Calculated properties

Formula, Space group, Theory, Remark, Result
Sr2LaRuO6, R-3, HSE06 hybrid DFT, not the ground state, highest zone-centre vibration of the computed cell 746.3 cm⁻¹; largest spin moment on one atom 1.902 μB
LuTiNO2, I212121, r2SCAN+D3(BJ)-ATM, -, highest zone-centre vibration of the computed cell 889.5 cm⁻¹
InGa3P4, Amm2, r2SCAN+D3(BJ)-ATM, -, highest zone-centre vibration of the computed cell 396.0 cm⁻¹; energy of mixing from GaP and InP in the P42/mnm structure 24.59 meV/atom
TeOS, P21/m, MACE-MPA-0+D3(BJ) (machine-learned potential), doubtful: it relaxed to a cell whose proportions differ from the given one's by over 8%, highest zone-centre vibration of the computed cell 532.8 cm⁻¹
ScClI2, Cm, HSE06+D3(BJ), -, highest zone-centre vibration of the computed cell 436.3 cm⁻¹
WSe2 (tungsten diselenide), R-3m, rVV10, -, highest zone-centre vibration of the computed cell 250.4 cm⁻¹
NaLi3Be2Te2S2, Cm, HSE06 hybrid DFT, -, highest zone-centre vibration of the computed cell 594.0 cm⁻¹
orthorhombic Bi2Se3, Pnma, r2SCAN+D3(BJ), -, highest zone-centre vibration of the computed cell 194.4 cm⁻¹
ordered Sn0.5Si0.5S2, I-4, r2SCAN meta-GGA, -, highest zone-centre vibration of the computed cell 544.2 cm⁻¹; energy of mixing from SiS2 and SnS2 in the I-42d structure -18.11 meV/atom
Cs2KYNb2O8, P3m1, r2SCAN+D3(BJ), -, highest zone-centre vibration of the computed cell 895.8 cm⁻¹
PbCdSn2Te2Se2, Pmmm, r2SCAN meta-GGA, -, highest zone-centre vibration of the computed cell 137.2 cm⁻¹
Be2HF3, C2, HSE06 hybrid DFT, -, highest zone-centre vibration of the computed cell 2033 cm⁻¹; energy of mixing from BeH2 and BeF2 in the I-42d structure 29.95 meV/atom
Ag2Al2Se3S, C2, r2SCAN meta-GGA, -, highest zone-centre vibration of the computed cell 419.2 cm⁻¹; energy of mixing from AgAlSe2 and AgAlS2 in the I-42d structure 2.759 meV/atom
HfPb2, P21/m, PET-OMAD-S (machine-learned potential), -, highest zone-centre vibration of the computed cell 131.0 cm⁻¹
K4BeBi2, R-3m, HSE06 hybrid DFT, -, highest zone-centre vibration of the computed cell 666.4 cm⁻¹
NaAuC2, C2/m, GGA-PBEsol, -, highest zone-centre vibration of the computed cell 1998 cm⁻¹
HgZn2TeSe2, Imm2, HSE06 hybrid DFT, -, highest zone-centre vibration of the computed cell 202.7 cm⁻¹
Al2GaBAs4, Pmm2, HSE06 hybrid DFT, -, highest zone-centre vibration of the computed cell 600.8 cm⁻¹
Ga3BP3Sb, Amm2, r2SCAN meta-GGA, -, highest zone-centre vibration of the computed cell 605.3 cm⁻¹
HfRh, P21/m, PET-OMat-S (machine-learned potential), -, highest zone-centre vibration of the computed cell 187.3 cm⁻¹
ordered Ag2Si0.5Ge0.5S3, Cm, r2SCAN meta-GGA, -, highest zone-centre vibration of the computed cell 567.8 cm⁻¹; energy of mixing from Ag2GeS3 and Ag2SiS3 in the Imm2 structure -0.156 meV/atom
SiGe, Imm2, CHGNet 0.3.0 (machine-learned potential), -, highest zone-centre vibration of the computed cell 331.9 cm⁻¹
Zn2Cd2SeS2Te, Cm, GGA-PBEsol, -, highest zone-centre vibration of the computed cell 285.7 cm⁻¹; energy of mixing from Zn4SeS2Te and Cd4SeS2Te in the Cm structure 2.931 meV/atom; hole mass (harmonic mean over directions) 0.219 m_e
FrCs5H2F4, C2/m, r2SCAN meta-GGA, -, highest zone-centre vibration of the computed cell 684.5 cm⁻¹; energy of mixing from Fr3HF2 and Cs3HF2 in the P-3m1 structure 1.522 meV/atom